Simulation summary

1. RuCo2AlC (P4/mmm, No. 123): r2SCAN density of states within about 0.4 eV of the Fermi energy 0.413 states/eV per atom, spin polarization near the Fermi level -14.52 %, maximum spin magnetic moment on a single atom 0.900 Bohr magnetons
2. BaAgPb (Cmcm, No. 63): PBEsol V/N 31.8 Å^3/atom
3. Mg2Ru2Sn (P4/mbm, No. 127), (100) slab, 13.2 Å film: PBEsol E_surf 1.65 J/m^2
4. SrInB2O6 (R-3, No. 148), indium-site lead, 1 in 4: vdW-DF-C09 (remark: doubtful: it includes the strain energy of another functional's geometry) substitutional energy 0.80 eV
5. Sr2AuZn3 (Fmmm, No. 69), neutral vacant strontium site (next to 4 Au and 8 Zn), 36-atom cell, from the pure elements: vdW-DF2 (remark: doubtful: it includes the strain energy of another functional's geometry) E_f 1.90 eV
6. Ti2VO6 (Pnnm, No. 58): r2SCAN formation energy -3.04 eV/atom
7. Y6PSe3S2 (C2/m, No. 12), (010) slab, 5.9 Å film: PET-OMat-S (machine-learned potential) E_surf 0.83 J/m^2
8. Ti4VAl (Amm2, No. 38): PBEsol vt (polycrystal) 2.666 km s⁻¹, Debye temperature ΘD from the average sound velocity 357.7 K
9. Ba2CdAsBi (Cmc2_1, No. 36), (100) slab, 7.1 Å film: TASK E_vac − E_VBM 3.18 eV
10. Mg3Se2Te (Cc, No. 9), (010) slab, 13.0 Å film: HISS E_vac − E_VBM 6.94 eV
11. Pt2Cu, (0001) surface slab, about 13 Å thick, with Ni for the outermost Pt: LDA magnetization M 0.21 Bohr magnetons per atom
12. Ta8CaPd7 (Cm, No. 8), close pair: PET-OMat-S (machine-learned potential) pair association energy (negative favors association) -0.008 eV
13. MgRh3In2 (P4/mmm), Cd substituting for In, 1 in 8: MACE-MPA-0 (machine-learned potential) substitutional energy 0.65 eV
14. TiSnSb (Fddd, No. 70), (100) slab, 8.2 Å film: LDA density of states within about 0.2 eV of the Fermi energy 0.848 states/eV per atom
15. 4Hb-TaS2 (P63/mmc), sheet, 2 layers: rMS-RPBEl calculated energy band gap 0.00 eV
16. MnB2TiO6 (R-3, No. 148), boron-site aluminum, 7.14% Al: LDA cell spin magnetic moment 35 Bohr magnetons, maximum spin magnetic moment on a single atom 4.417 Bohr magnetons